- Mo [Im-3m], ordered alloy with Fe on 1 of 16 Mo sites, neutral Mo15Fe supercell, space group Pm-3m: RPBE mean a-axis lattice parameter in terms of the host cell 3.162 Å
- Ru [P63/mmc], ordered alloy with Te on 1 of 16 Ru sites, neutral Ru15Te supercell, space group P-6m2: RPBE mean a-axis lattice parameter in terms of the host cell 2.756 Å, average lattice constant ⟨c⟩ in terms of the host cell 4.369 Å